Computed values

LC-ωPBE predicts that Mg₂Cd₄SeSTe₄ in Cm (remark: doubtful: it includes the strain energy of another functional's geometry) has an energy of mixing from MgCd2STe2 and MgCd2SeTe2 in the P3m1 structure of -5.504 meV/atom.